Crystal; Symmetry; Method; Remark; E_form [eV atom⁻¹]
AlIn5NP5; Cm; LDA; doubtful: it includes the strain energy of another functional's geometry; -0.2
Cu2Pt3; P-3m1; LAK; -; 0.0
Ag3LaSi2; Cmmm; LAK; doubtful: it includes the strain energy of another functional's geometry; 0.0
BrF6Li; R-3m; rMS-RPBEl; -; -1.2